Computed values

When Mn$_5$Co [P-62m, No. 189] is calculated with PBEsol, the cell parameter a is 4.254 Å, the c is 3.904 Å, the calculated density is 9.057 g cm⁻³, the mean distance to the closest neighbouring atom is 2.411 Å and the min. internuclear distance is 2.409 Å.